r2SCAN+rVV10 run on Ca2MgCdS4 (R-3m) finished: ΔE_f = -1.8 eV/atom
GGA-PBE run on Mn2NaF6 (P42/mnm) finished: ΔE_f = -2.5 eV/atom